Calculated properties

1. pristine Si(001)(2×1), band of the Si-H stretch of SiH bonded to three Si (one mode per cell) at the reacting site after the step SiHCl3(g) → SiCl3* + H* (at the two atoms of one dimer (bare Si and bare Si)), 2.4 nm² cell: PBEsol (remark: not checked against measurements; the product may have lower forms; rough, from few k-points) infrared intensity per cell, sum of the two in-plane polarizations 7.6 km/mol
2. amorphous SiO₂ surface carrying 4.1 × 10¹⁴ OH/cm², band of the antisymmetric deformation of CH3 bonded to C (2 modes per cell) at the reacting site after the step O-H* + Si(nPr)(OMe)3 → O-Si(nPr)(OMe)2* + MeOH, 1.5 nm² cell: PBEsol (remark: not checked against measurements; one small patch, and a learned potential made the glass; the product may have lower forms) IR intensity per cell with the field normal to the surface 4.1 km/mol
3. amorphous Si₃N₄ at surface coverages of 4.3 nm⁻² for NH₂ and 4.3 nm⁻² for NH, band of the N-H stretch of weakly hydrogen-bonded NH bonded to two Si (one mode per cell), 1.2 nm² cell: PBEsol (remark: not checked against measurements; one small patch, and a learned potential made the glass) IR intensity per cell with the field normal to the surface 9.2 km/mol
4. hydroxyl-terminated monoclinic HfO₂(1̄11) with 2.3 terminal and 2.3 bridged OH per nm², band of the O-H stretch of hydrogen-bonded OH bonded to two Hf (the lower in wavenumber of 2 such; one mode per cell) at the reacting site after the step O-H* + WF6 → O-WF5* + HF, 1.3 nm² cell: rev-vdW-DF2 (remark: not checked against measurements; the product may have lower forms) IR intensity per cell with the field normal to the surface 24 km/mol